Calculated properties

DFT-HSE06 run on β-Ga2O3 [C2/m], Zr on Ga's site next to interstitial O, charge 0, spin 1/2, on the Ga site with 6 O at a mean 2.00 Å, about C1 symmetry, nucleus: O with 1 Ga at 2.00 Å, 2 O at 2.05 to 2.19 Å and 1 Zr at 2.08 Å, part of the defect and with the most spin (remark: this charge is never the stable one) finished: isotropic ¹⁷O hyperfine coupling a = -36.9 MHz, axial ¹⁷O hyperfine coupling b (A∥ = a + 2b) = -107 MHz, quadrupole coupling eQVzz/h of ¹⁷O = -8.75 MHz, field-gradient asymmetry η = 0.37, net spin on the atom (in its Voronoi cell) = 0.634 electrons, net s spin on the atom (in its PAW sphere) = 0.009 electrons
PBEsol on HSE06 geometries run on m-zirconium(IV) oxide, point defect Sc_Zr, charge 0, spin 1/2, about C1 symmetry, nucleus: O with 3 Zr at 2.05 to 2.21 Å, 2.7 Å from the atom with the most spin (remark: a lower, rearranged state exists) finished: isotropic ¹⁷O hyperfine coupling a = -6.90 MHz, axial ¹⁷O hyperfine coupling b (A∥ = a + 2b) = -13.0 MHz, quadrupole coupling eQVzz/h of ¹⁷O = -1.51 MHz, net spin on the atom (in its Voronoi cell) = 0.084 electrons
DD-PBE0 on HSE06 geometries run on HfSiO4 [I41/amd], Mn on Hf's site, charge +2, spin 5/2, about Cs symmetry, nucleus: O with 1 Si at 1.64 Å and 1 Hf at 2.15 Å, 2.83 Å from the atom with the most spin, mean of 2 alike finished: isotropic ¹⁷O hyperfine coupling a = -12.4 MHz, axial ¹⁷O hyperfine coupling b (A∥ = a + 2b) = -20.9 MHz, quadrupole coupling eQVzz/h of ¹⁷O = -10.2 MHz, net spin on the atom (in its Voronoi cell) = 0.643 electrons
DFT-HSE06 run on monoclinic hafnium(IV) oxide [P21/c, #14], Sc_Hf–Sn_Hf, charge 0, spin 1/2, about C1 symmetry, nucleus: O with 2 Hf at 2.02 to 2.10 Å and 1 Sc at 2.05 Å, 2.76 Å from the atom with the most spin finished: isotropic ¹⁷O hyperfine coupling a = -5.62 MHz, axial ¹⁷O hyperfine coupling b (A∥ = a + 2b) = -5.40 MHz, quadrupole coupling eQVzz/h of ¹⁷O = 0.68 MHz, field-gradient asymmetry η = 0.33, net spin on the atom (in its Voronoi cell) = 0.030 electrons, net s spin on the atom (in its PAW sphere) = 0.001 electrons
DFT-HSE06 run on hafnium zirconate [Pc, #7], N_O–W_Hf, polar orthorhombic phase, Hf and Zr in alternate (001) planes, charge 0, spin 1/2, on the O site with 2 Hf and 1 Zr at a mean 2.11 Å, about C1 symmetry, nucleus: O with 1 Hf at 2.02 Å and 2 Zr at 2.03 to 2.14 Å, 2.77 Å from the atom with the most spin finished: isotropic ¹⁷O hyperfine coupling a = -21.1 MHz, axial ¹⁷O hyperfine coupling b (A∥ = a + 2b) = -2.45 MHz, net spin on the atom (in its Voronoi cell) = 0.025 electrons, net s spin on the atom (in its PAW sphere) = 0.002 electrons, net p spin on the atom (in its PAW sphere) = 0.010 electrons
r2SCAN on HSE06 geometries run on alpha-quartz silicon(IV) oxide [P3221, #154], point defect Be_Si, charge -1, spin 1/2, about C1 symmetry, nucleus: O with 2 Si at 1.61 to 1.62 Å, 2.66 Å from the atom with the most spin (remark: in a test radical the isotropic part was over 25% off the all-electron value) finished: isotropic ¹⁷O hyperfine coupling a = -9.25 MHz, axial ¹⁷O hyperfine coupling b (A∥ = a + 2b) = -2.46 MHz
DD-PBE0 on HSE06 geometries run on wurtzite ZnO [P63mc], Pd on Zn's site, charge +1, spin 3/2, about C3v symmetry, nucleus: O with 4 Zn at 1.96 to 1.97 Å, 5.0 Å from the atom with the most spin, mean of 3 alike finished: isotropic ¹⁷O hyperfine coupling a = -0.68 MHz, axial ¹⁷O hyperfine coupling b (A∥ = a + 2b) = -0.45 MHz, quadrupole coupling eQVzz/h of ¹⁷O = -0.19 MHz, net spin on the atom (in its Voronoi cell) = 0.006 electrons
PBEsol on HSE06 geometries run on cubic yttrium sesquioxide, Ge_Y–V_O, charge 0, spin 1/2, on the Y site with 6 O at a mean 2.28 Å, about C1 symmetry, nucleus: O with 1 Ge at 1.92 Å and 3 Y at 2.31 to 2.44 Å, 1.92 Å from the atom with the most spin (remark: this charge is never the stable one) finished: isotropic ¹⁷O hyperfine coupling a = -12.4 MHz, axial ¹⁷O hyperfine coupling b (A∥ = a + 2b) = -6.80 MHz, quadrupole coupling eQVzz/h of ¹⁷O = -2.91 MHz, net spin on the atom (in its Voronoi cell) = 0.043 electrons
r2SCAN on HSE06 geometries run on tetragonal germanium(IV) oxide, point defect Fe_Ge, charge -1, spin 5/2, about D2h symmetry, nucleus: O with 2 Ge at 1.83 Å and 1 Fe at 1.99 Å, 1.99 Å from the atom with the most spin, mean of 2 alike (remark: in a test radical the isotropic part was over 25% off the all-electron value) finished: isotropic ¹⁷O hyperfine coupling a = -18.0 MHz, axial ¹⁷O hyperfine coupling b (A∥ = a + 2b) = -2.23 MHz
r2SCAN on HSE06 geometries run on zirconium(IV) silicate [I41/amd, #141], V_O–H_i, charge -2, spin 1/2, about C1 symmetry, nucleus: O with 1 Si at 1.62 Å and 2 Zr at 2.19 to 2.21 Å, 3.71 Å from the atom with the most spin (remark: in a test radical the isotropic part was over 25% off the all-electron value) finished: isotropic ¹⁷O hyperfine coupling a = -8.55 MHz, axial ¹⁷O hyperfine coupling b (A∥ = a + 2b) = -2.38 MHz
DD-PBE0 on HSE06 geometries run on rutile tin(IV) oxide, F_O–N_O, charge +1, spin 1/2, about C2v symmetry, nucleus: O with 3 Sn at 2.05 to 2.07 Å, 3.43 Å from the atom with the most spin, mean of 2 alike finished: isotropic ¹⁷O hyperfine coupling a = 0.13 MHz, axial ¹⁷O hyperfine coupling b (A∥ = a + 2b) = -0.80 MHz, quadrupole coupling eQVzz/h of ¹⁷O = 6.48 MHz, net spin on the atom (in its Voronoi cell) = 0.003 electrons
r2SCAN on HSE06 geometries run on α-Al2O3 [R-3c], Y on Al's site next to a vacancy of O, charge +1, spin 1/2, about C1 symmetry, nucleus: O with 4 Al at 1.91 to 1.98 Å, 4.24 Å from the atom with the most spin (remark: in a test radical the isotropic part was over 25% off the all-electron value) finished: isotropic ¹⁷O hyperfine coupling a = -26.7 MHz, axial ¹⁷O hyperfine coupling b (A∥ = a + 2b) = -4.52 MHz
DFT-HSE06 run on diamond (carbon), Mg_C–O_C, charge 0, spin 1, about Cs symmetry, nucleus: O with 2 C at 1.42 Å and 1 Mg at 1.73 Å, part of the defect, 2.08 Å from the atom with the most spin (remark: the ground state is unsure) finished: isotropic ¹⁷O hyperfine coupling a = -87.5 MHz, axial ¹⁷O hyperfine coupling b (A∥ = a + 2b) = -7.44 MHz, quadrupole coupling eQVzz/h of ¹⁷O = -12.4 MHz, field-gradient asymmetry η = 0.58, net spin on the atom (in its Voronoi cell) = 0.098 electrons, net s spin on the atom (in its PAW sphere) = 0.018 electrons
PBEsol on HSE06 geometries run on B1 magnesium monoxide, B_Mg–V_O, charge 0, spin 1/2, about Cs symmetry, nucleus: O with 1 B at 1.50 Å and 5 Mg at 2.09 to 2.40 Å, 1.5 Å from the atom with the most spin, mean of 2 alike finished: isotropic ¹⁷O hyperfine coupling a = -21.5 MHz, axial ¹⁷O hyperfine coupling b (A∥ = a + 2b) = -5.58 MHz, quadrupole coupling eQVzz/h of ¹⁷O = -3.84 MHz, net spin on the atom (in its Voronoi cell) = 0.030 electrons
DD-PBE0 on HSE06 geometries run on hexagonal lanthanum sesquioxide, point defect Cr_La, charge -2, spin 5/2, about C1 symmetry, nucleus: O with 3 La at 2.35 to 2.36 Å and 1 Cr at 2.63 Å, 2.63 Å from the atom with the most spin (remark: this charge is never the stable one; the ground state is unsure) finished: isotropic ¹⁷O hyperfine coupling a = -4.67 MHz, axial ¹⁷O hyperfine coupling b (A∥ = a + 2b) = -0.31 MHz, quadrupole coupling eQVzz/h of ¹⁷O = -1.61 MHz, net spin on the atom (in its Voronoi cell) = 0.042 electrons